## Na4Sm3BiSe8 (R-3m, rhombohedral)
r²SCAN+rVV10 results
formation energy from the elements: -1.70 eV per atom

## PdCu14As (Amm2, orthorhombic)
r2SCAN results
formation energy from the elements: 0.00 eV per atom

## LuAl(BO3)2 (R-3, rhombohedral)
r2SCAN results
formation energy from the elements: -3.15 eV per atom

## BaCuAuGe2 (I-4m2, tetragonal)
r2SCAN results
formation energy from the elements: -0.42 eV per atom

## Li7Cu6O12 (P-1)
r2SCAN results
formation energy from the elements: -1.29 eV per atom

## Zr4MnBi2 (I4/mcm, tetragonal)
r2SCAN results
formation energy from the elements: -0.41 eV per atom

## Ca2PtBi (P4/mmm, tetragonal)
r²SCAN+rVV10 results
formation energy from the elements: -0.89 eV per atom

## HfZrSi2 (Pmn21)
r2SCAN results
formation energy from the elements: -0.92 eV per atom